Computed values

crystal, space group, case, functional, remark, result, observed
tetragonal FeCo₃, "I4/mmm, No. 139", -, SevenNet-l3i5 (machine-learned potential), -, lowest optical phonon at the zone centre (negative if imaginary) 147.5 cm⁻¹, -
tetragonal CeInOSe₂, "P4/nmm, No. 129", -, MACE-MPA-0 (machine-learned potential), -, lowest optical phonon at the zone centre (negative if imaginary) 31.46 cm⁻¹, -
CrFe2Pt, I-4m2, -, SevenNet-l3i5 (machine-learned potential), -, lowest optical phonon at the zone centre (negative if imaginary) -31.01 cm⁻¹, -
rhombohedral MoW₆Al, "R3̄m, No. 166", -, hybrid DFT (HSE06), -, lowest optical phonon at the zone centre (negative if imaginary) 115.7 cm⁻¹, -
tetragonal K₂CuAuCl₆, "I4/mmm, No. 139", -, SevenNet-0 (machine-learned potential), -, lowest optical phonon at the zone centre (negative if imaginary) -53.40 cm⁻¹, -
orthorhombic Co₅Ti₆, "Immm, No. 71", -, PET-OMat-S (machine-learned potential), -, lowest optical phonon at the zone centre (negative if imaginary) 72.43 cm⁻¹, -
Ag2ZnGeS4, I-42m, -, DFT (PBEsol), -, lowest optical phonon at the zone centre (negative if imaginary) 41.89 cm⁻¹, -
CdSnSeTe, -, 2D sheet, PET-OMat-S (machine-learned potential), -, lowest optical phonon at the zone centre (negative if imaginary) 23.77 cm⁻¹, -
Ca3Hf2Se7, I4/mmm, -, PET-OMat-S (machine-learned potential), -, lowest optical phonon at the zone centre (negative if imaginary) -118.4 cm⁻¹, -
36H-SiC, -, under biaxial strain of +1% in the (0001) plane, DFT (PBEsol), -, lowest optical phonon at the zone centre (negative if imaginary) 25.84 cm⁻¹; mean electronic relative permittivity 7.227; long-wavelength refractive index (mean over directions) 2.688; birefringence (extraordinary less ordinary index) 0.030, "unstrained SiC (phase not stated): electronic permittivity 6.7 (approximate), size of the birefringence 0.043 (visible); unstrained SiC (α, P63mc): refractive index 2.55"
Cd4HgO5, I4/m, -, MACE-MPA-0 (machine-learned potential), -, lowest optical phonon at the zone centre (negative if imaginary) 74.70 cm⁻¹, -
orthorhombic Ru₆Al₅Sn, "Cmmm, No. 65", -, PET-MAD-S 1.6 (machine-learned potential), -, lowest optical phonon at the zone centre (negative if imaginary) 116.8 cm⁻¹, -
trigonal Sn₄Si₇C, "P3m1, No. 156", -, GFN1-xTB (tight binding), -, lowest optical phonon at the zone centre (negative if imaginary) -154.6 cm⁻¹, -
hexagonal KLuO₂, "P6₃/mmc, No. 194", -, MACE-MPA-0 (machine-learned potential), -, lowest optical phonon at the zone centre (negative if imaginary) 39.24 cm⁻¹, -
trigonal CGe₁₄Si, "P3m1, No. 156", -, PET-OMat-S (machine-learned potential), -, lowest optical phonon at the zone centre (negative if imaginary) 31.91 cm⁻¹, -
Ga2PAs, Cm, -, DFT (PBEsol), -, lowest optical phonon at the zone centre (negative if imaginary) 63.47 cm⁻¹, -
AuAlTe2, I-42d, -, DFT (r2SCAN), -, lowest optical phonon at the zone centre (negative if imaginary) 19.98 cm⁻¹, -
rhombohedral ordered Sn₃.₅Si₀.₅C₃, "R3m, No. 160", -, PET-MAD-S 1.6 (machine-learned potential), -, lowest optical phonon at the zone centre (negative if imaginary) -260.2 cm⁻¹, -
Pt10AlGaAs2, I4/mmm, -, SevenNet-l3i5 (machine-learned potential), -, lowest optical phonon at the zone centre (negative if imaginary) 35.79 cm⁻¹, -
C5H4N2O2, P21/m, at 1 GPa, HSE06+D3(BJ), -, lowest optical phonon at the zone centre (negative if imaginary) 44.37 cm⁻¹, -
tetragonal Mg₂Zn₃S₄Se, "I4̄m2, No. 119", -, PET-OMat-S (machine-learned potential), -, lowest optical phonon at the zone centre (negative if imaginary) 56.29 cm⁻¹, -
GaBiTe, Pnma, -, PET-OMat-S (machine-learned potential), doubtful: it relaxed to a cell whose proportions differ from the given one's by over 8%, lowest optical phonon at the zone centre (negative if imaginary) 23.37 cm⁻¹, -
triclinic C₃H₆Cl₆Si₃, "P1̄, No. 2", under 1 GPa pressure, r2SCAN+D3(BJ), -, lowest optical phonon at the zone centre (negative if imaginary) 48.15 cm⁻¹, -
La2GaTe, R-3m, -, hybrid DFT (HSE06), -, lowest optical phonon at the zone centre (negative if imaginary) 93.92 cm⁻¹, -